Crystal & System & Method & Remark & Result \\
\hline
SiO2 (amorphous, OH surface density 4.1/nm²) & etch step (*O)2SiCl2 + HCl(g) → (*O)SiCl3 + *OH (HCl breaking the Si-O back bond; once the site has reacted with 1 HCl), fourfold-coordinated Si, initially 1.60/1.61 Å from its O neighbors and 2.03/2.04 Å from its Cl neighbors, 1.61 Å bond dissociates, 1.45 nm² simulation cell & RPBE//r2SCAN+rVV10 & not checked against measurements; one patch of a glass that a learned potential made; one site of one small amorphous model; the surface is metastable, as it has a lower form & adsorption energy E_ads before reaction (negative = exothermic) -0.01 eV; product energy relative to the separated reactants -0.06 eV \\
Si(111) surface with each topmost Si atom bonded to one H atom & etch step (*Si)3Si• + PF5(g) → (*Si)3SiF + PF4(g) (the dangling bond taking F from PF5), A_cell = 1.15 nm² & r2SCAN+rVV10 & not checked against measurements & adsorption energy E_ads before reaction (negative = exothermic) -0.21 eV; ΔE_rxn with reactants and products at infinite separation -0.23 eV; energy change on forming the adsorbed products from the separated reactants -0.48 eV; desorption energy of the gas-phase product 0.25 eV \\